Calculated properties

NaMgNbO₄ (space group Imma) was studied in DFT (r2SCAN), where its density equals 3.91 g cm⁻³, its energy above the convex hull of competing phases equals 101 meV per atom and its cohesive energy Ec equals 5.65 eV per atom.
Within r2SCAN+U, BiMn3Sb5O18 (space group P3) is found to have a density of 6.48 g cm⁻³ and an energy above the convex hull of competing phases of 79 meV per atom.
NbNI (space group P4/nmm) was studied in r2SCAN+rVV10, where its density equals 6.39 g cm⁻³, its energy above the convex hull of competing phases equals 193 meV per atom and its cohesive energy Ec equals 5.16 eV per atom.
Within DFT (r2SCAN), CuMnO₃ (space group Pnma) is found to have a magnetic moment of 0.4 Bohr magnetons per atom.
HfOsSi (space group Pnma) was studied in DFT (r2SCAN), where its density equals 13.87 g cm⁻³, its energy above the convex hull of competing phases equals 9 meV per atom, its cohesive energy Ec equals 7.28 eV per atom and its DOS at the Fermi level equals 0.07 per eV per atom.
Within DFT (PBE), BaIrP (space group P2₁3) is found to have a magnetic moment of 0.0 Bohr magnetons per atom.
Within DFT (r2SCAN), Li5Cu3S4 (space group P-43m) is found to have a magnetic moment of 0.0 Bohr magnetons per atom.
Within DFT (r2SCAN), Pd2MnGa (space group I4/mmm) is found to have a ΔHf of -0.6 eV per atom. As measured, Pd2MnGa (L21, Fm-3m) has a formation enthalpy of -218 kJ/mol, or -0.565 eV/atom.
Within r2SCAN+D4, (SOCl2)(PO2Cl3) (space group P1) is found to have a density of 2.07 g cm⁻³.
PtIrF₈ (space group P2) was studied in DFT (r2SCAN), where its largest local moment equals 0.44 μB, its magnetization equals 0.09 T and its E(lowest non-FM order) − E(FM) equals 0.0 meV per magnetic atom.
Within DFT (r2SCAN), LuAuIn (space group P6̄2m) is found to have a density of 12.37 g cm⁻³, an energy above the convex hull of competing phases of -59 meV per atom, a cohesive energy Ec of 4.18 eV per atom and a DOS at the Fermi level of 0.30 per eV per atom.
C20Sb3O2F5 (space group P-1) was studied in r2SCAN+rVV10, where its density equals 3.44 g cm⁻³, its energy above the convex hull of competing phases equals 25 meV per atom, its cohesive energy Ec equals 6.46 eV per atom and its DOS at the Fermi level equals 0.00 per eV per atom.
Within r2SCAN+rVV10, K₂Na₃AuO₄ (space group C2/m) is found to have a modulus of rigidity of 15 GPa and a Young's modulus E of 41 GPa.
Pa₂NiPTe (space group P6₃/mmc) was studied in DFT (r2SCAN), where its occupied Ni d-state mismatch relative to copper equals 0.11 eV.
Within DFT (r2SCAN), Gd6MnBi2 (space group P-62m) is found to have a ΔHf of -0.6 eV per atom.
LuScF6 (space group I-4m2) was studied in hybrid DFT (HSE06), where its cell volume per atom equals 17 Å³ per atom.
Ti₂Fe₃SbTe (space group Fd3̄m) was studied in DFT (PBEsol), where its cell volume per atom equals 15 Å³ per atom.
Rb2NaAu3Bi2 (space group P2/m) was studied in r2SCAN+rVV10, where its bulk modulus B0 equals 23 GPa.
Within r2SCAN+rVV10, NaYTeSe (space group P3m1) is found to have a ΔHf of -1.8 eV per atom.
SrPd₄Si₄ (space group P4₂/nmc) was studied in DFT (r2SCAN), where its cell volume per atom equals 17 Å³ per atom.
NpZn₂ (space group P6/mmm) was studied in DFT (PBE), where its density equals 11.07 g cm⁻³, its energy above the convex hull of competing phases equals 16 meV per atom, its cohesive energy Ec equals 2.50 eV per atom and its DOS at the Fermi level equals 1.21 per eV per atom.
Within r2SCAN+U, LiV₂F₆ (space group P3̄1c) is found to have a cell volume per atom of 11 Å³ per atom.
Within DFT (r2SCAN), UNi₂ (space group P6/mmm) (remark: the magnetic order is undecided) is found to have a magnetic moment of 0.0 Bohr magnetons per atom. In the lab, UNi2 (phase not stated) shows a saturation moment per atom of 0.0433 μB (4.2 K, spontaneous moment; literature values differ).
K₅AuSb₂ (space group R3̄m) was studied in hybrid DFT (HSE06), where its calculated electronic band gap equals 1.6 eV.